compound & method & nearest surface N distance from adsorbate Hf [Å] & shortest bond from adsorbate Hf to surface Hf [Å] & nearest surface Hf distance from adsorbate I [Å] & nearest surface Hf distance from adsorbate N [Å] & r$_{max}$(Hf–I), adsorbate-internal bonds [Å] & I–H bond length in the adsorbate [Å] \\
\hline
Hf(HI)NI2 on Hf/N-terminated HfN(100) & rev-vdW-DF2 & 2.15 & 3.02 & 3.02 & 2.03 & 3.00 & 1.70 \\